| formula | system | theory | valence band maximum of the slab relative to vacuum [eV] | LUMO level of the slab relative to vacuum [eV] |
|---|---|---|---|---|
| initially bare m-ZrO2(-111) at an oxygen replacement density of 3.0 nm⁻², with 2 Cl taking the place of each O | surface unit cell of 1.33 nm² | r²SCAN+rVV10 | -7.68 | -4.16 |